Li2ZnBr4 (P-42m, #111) by vdW-DF-cx -> formation enthalpy -1.45 eV atom⁻¹
Pt8Co2ZnHg (I4/mmm, #139) by MACE-MPA-0 (machine-learned potential) -> formation enthalpy -0.10 eV atom⁻¹
CsRb2GaF6 (P-1, #2) by PET-MAD-S 1.6+D3(BJ) (machine-learned potential) -> formation enthalpy -3.07 eV atom⁻¹
La2Au2Zn4InGa (C222, #21) by optB86b-vdW (remark: doubtful: it includes the strain energy of another functional's geometry) -> formation enthalpy -0.48 eV atom⁻¹
Ba6ZrSe2S6 (Fm-3m, #225) by GGA-PBEsol -> formation enthalpy -2.00 eV atom⁻¹
V4CN3 (P2/m, #10) by BEEF-vdW -> formation enthalpy -0.83 eV atom⁻¹
CaMg3H4N4 (P2) by HSE -> formation enthalpy -0.62 eV atom⁻¹
BaCd2C3N6 (C2/m, #12) by LDA (remark: doubtful: it includes the strain energy of another functional's geometry) -> formation enthalpy -0.34 eV atom⁻¹
Al5C3N (P6_3mc, #186) by GGA-PBEsol -> formation enthalpy -0.36 eV atom⁻¹
Hg2Zn3S2Te3 (R3m, #160) by PET-MAD-S 1.6 (machine-learned potential) -> formation enthalpy -0.46 eV atom⁻¹
ordered In1.5Al0.5S3 (R3, #146) by HSE -> formation enthalpy -0.77 eV atom⁻¹
B2 AuMg by r²SCAN+rVV10 -> formation enthalpy -0.58 eV atom⁻¹
AlB2-type YB2 by GGA-PBEsol -> formation enthalpy -0.63 eV atom⁻¹
NaZnAs (P6_3/mmc, #194) by r²SCAN -> formation enthalpy -0.55 eV atom⁻¹
La2N (P4/mmm, #123) by SevenNet-0 (machine-learned potential) -> formation enthalpy -0.89 eV atom⁻¹
In3NSb2 (I-4m2, #119) by vdW-DF-cx (remark: doubtful: it includes the strain energy of another functional's geometry) -> formation enthalpy 0.17 eV atom⁻¹
In2GaAlAs4 (I-4, #82) by r²SCAN -> formation enthalpy -0.46 eV atom⁻¹
ordered PbS0.5Se0.5 (R-3m, #166) by AM05 -> formation enthalpy -0.59 eV atom⁻¹
YRuAl (P-62m, #189) by r²SCAN -> formation enthalpy -0.58 eV atom⁻¹
BiInS3 (P2_1/m, #11) by r²SCAN+rVV10 (remark: doubtful: it includes the strain energy of another functional's geometry) -> formation enthalpy -0.64 eV atom⁻¹
Ba2SrTi3O9 (P3m1, #156) by r²SCAN (remark: doubtful: it includes the strain energy of another functional's geometry) -> formation enthalpy -3.38 eV atom⁻¹
Ba4SrAu2O8 (I4/mmm, #139) by MACE-MPA-0 (machine-learned potential) -> formation enthalpy -2.00 eV atom⁻¹
CuRh2Pt (I-4m2, #119) by HSE (remark: doubtful: it includes the strain energy of another functional's geometry) -> formation enthalpy -0.08 eV atom⁻¹
Nb3AsP2 (Fdd2, #43) by r²SCAN -> formation enthalpy -0.99 eV atom⁻¹